Computed values

formula; space group; system; method; remark; result
the gas-phase dissociative ionization e⁻ + GeCl3 → GeCl2 + Cl⁺ + 2 e⁻; -; -; r²SCAN-D4//ωB97X-D3(BJ); not checked against measurements; thermochemical threshold Eth(0 K) 15.15 eV
dried amorphous SiO2, with strained, exposed Si and 1.4 free OH per nm²; -; reaction O-H* + SiMe3(NMe2) → O-SiMe3* + HNMe2 (first ligand exchange), lateral cell area of 1.45 nm²; rev-vdW-DF2//r²SCAN+rVV10; "r2SCAN+rVV10 missed its lab check on barriers; one patch of a glass that a learned potential made"; "apparent activation energy (TS relative to the separated reactants) -0.43 eV; reverse barrier from the adsorbed products 0.95 eV"
SrAu5; #191; -; LAK; not checked against measurements; "Sharvin conductance per unit area through the (0001) plane 0.736 ×10¹⁵ S/m²; Sharvin conductance per unit area through the (10-10) plane 0.490 ×10¹⁵ S/m²; Sharvin conductance per unit area through the (11-20) plane 0.509 ×10¹⁵ S/m²; Sharvin conductance per unit area through the (10-11) plane 0.678 ×10¹⁵ S/m²; direction-averaged specific Sharvin conductance 0.603 ×10¹⁵ S/m²"
In-Ga-Zn oxide (amorphous, 10:1:1 metal atomic ratio); -; "O atom (bonded to 2 Ga and 1 Zn; 2.84 Å from the defect) at an O vacancy holding two H (charge 0; as two H on metals; the missing O was bonded to 2 In, 1 Ga and 1 Zn; nearest metals Ga at 2.2 Å, Zn at 2.2 Å, In at 2.2 Å, In at 2.3 Å and In at 3.6 Å)"; HSE06 on r²SCAN geometries; "such values missed their lab check; a learned potential made the glass"; C_Q (e²qQ/h) of ¹⁷O 4.56 MHz
amorphous Si3N4 with 4.3 NH2 and 4.3 NH per nm²; -; reaction NH2* + FC6H4NH2 → C6H5FN* + NH3, 1.16 nm² cell; r²SCAN+rVV10; "not checked against measurements; its edge-sharing tetrahedra may be unusually reactive; one patch of a glass that a learned potential made; the slab has a lower form"; "ΔE, separated reactants → adsorbed products -0.78 eV; ΔEr for non-interacting reactants going to non-interacting products -0.26 eV; byproduct desorption energy, E_des 0.52 eV"
gas-phase reaction Ir(EtCp)(CO)2 → Ir(EtCp)(CO) + CO; -; -; PBE0-D3(BJ); "not checked against measurements; a ground state's spin is unsure"; "reaction enthalpy ΔrH at T = 298 K 297.4 kJ/mol; molar reaction entropy at 298 K, 1 bar 171 J/(mol K)"
ZrN; #225; substitutional sodium impurity at the zirconium site; optB86b-vdW on r²SCAN geometries; not checked against measurements; heat of solution of sodium (references: bulk Na and bulk Zr) 2.30 eV
V_O with 2 Al replacing 2 adjacent Hf near the a-HfO2/a-In2O3 interface; -; z = 1.0 Å into amorphous HfO2, with z = 0 at interface 1; TASK; "one site in one model; the same calculation in HSE06 missed its lab check"; E(+2/0) − EV, with EV of amorphous In2O3 0.37 eV
In-Ga-Zn oxide (amorphous, 1:3:6 metal atomic ratio); -; "Zn atom (bonded to 4 O; 3.34 Å from the defect) at an O vacancy (charge 0; the missing O was bonded to 2 In, 1 Ga and 1 Zn; nearest metals Zn at 1.8 Å, In at 1.8 Å, Ga at 2.3 Å, In at 2.6 Å and Zn at 3.3 Å)"; DFT (r2SCAN); "such values missed their lab check; a learned potential made the glass; it may ionize in a larger cell"; "C_Q (e²qQ/h) of ⁶⁷Zn 20.7 MHz; electric field gradient asymmetry parameter 0.61"
rock-salt TaC; Fm-3m; -; hybrid DFT (HSE06); not checked against measurements; ρ₀ × λ, isotropic constant electron mean free path 7.00 ×10⁻¹⁶ Ω m²
gaseous SF4Cl; -; name: chlorotetrafluorosulfur; PBE0-D3(BJ)//ωB97X-D3(BJ); -; adiabatic ionisation potential (AIP) 9.41 eV
CoSi; P213; Al on Co's site; RPBE + defect scattering theory; "not checked against measurements; only the initial slope, as a whole at.% may add far less; may not be converged with the cell's size"; residual resistivity per atomic percent in the dilute limit 1290 μΩ cm per at.%